Simulation summary

With PET-OMat-S+D3(BJ) (machine-learned potential), we obtain for InGa5AlSb7 (space group R3m) (remark: without LO-TO splitting) an ω_max(Γ) of 324 cm⁻¹.
With GFN1-xTB (tight binding), we obtain for monoclinic InGaAlAs3 (space group No. 8) (remark: without LO-TO splitting) an ω_max(Γ) of 359 cm⁻¹.
With LDA, we obtain for trigonal Zr2O (space group No. 164) (remark: without LO-TO splitting) an ω_max(Γ) of 420 cm⁻¹.
With HISS, we obtain for tetragonal BaAuIn3 (space group No. 107) (remark: without LO-TO splitting) an ω_max(Γ) of 149 cm⁻¹.
With rVV10, we obtain for orthorhombic ordered SnS1.5Te0.5 (space group No. 31) (remark: without LO-TO splitting) an ω_max(Γ) of 294 cm⁻¹.
With PBEsol, we obtain for InAlAsP (space group P-4m2) (remark: without LO-TO splitting) an ω_max(Γ) of 401 cm⁻¹.
With PET-MAD-S 1.6 (machine-learned potential), we obtain for Rb4CdP2 (space group R-3m) (remark: without LO-TO splitting) an ω_max(Γ) of 339 cm⁻¹.
Calculations on B2 MnZn (space group Pm-3m) with HISS (remark: without LO-TO splitting) yield an ω_max(Γ) of 201 cm⁻¹.